Calculated properties

OH-terminated amorphous SiO₂ (4.1 OH nm⁻²), band of the O-H stretch of weakly hydrogen-bonded OH bonded to Si (one mode per cell) at the reacting site before the step O-H* + O-Ru(EtCp)* → (O)2Ru* + EtCpH (earlier: Ru(EtCp)(dmpd) binds at O-H and loses dmpd as Hdmpd; dmpd = 2,4-dimethylpentadienyl), 1.5 nm² cell / GGA-PBEsol (remark: one small patch, and a learned potential made the glass) / average length of the bonds undergoing the stretching vibration 0.979 Å